Simulation summary

| Formula | Symmetry | Method | Average volume per atom [Å³/atom] |
|---|---|---|---|
| Nb5Si2 | Cmmm | DFT-r2SCAN | 17 |
| In2Ge2Te5 | Imm2, no. 44 | r2SCAN+rVV10 | 32 |
| MgGeBi2 | P4/nmm | r2SCAN+rVV10 | 27 |
| Ba4Zn3Fe2Si3O16 | P21, no. 4 | DFT-r2SCAN | 15 |
| MnAlBO5 | P-1, no. 2 | r2SCAN+U | 8 |
| Cs4NaPbNS3 | P1, no. 1 | DFT-r2SCAN | 37 |
| Cu5FeSc2Ga3AlO13 | P3m1, no. 156 | r2SCAN+U | 11 |
| Mn3Ge7 | Im-3m | DFT-r2SCAN | 16 |